orthorhombic ordered Ba0.5Sr0.5Au in #38 by DFT (r2SCAN) -> plasma frequency 3.84 eV, rms Fermi velocity 5.21 ×10⁵ m/s, resistivity times mean free path 18.8 ×10⁻¹⁶ Ω m², lowest plasma frequency 3.16 eV, highest plasma frequency 4.45 eV, resistivity times mean free path along best axis 14.8 ×10⁻¹⁶ Ω m²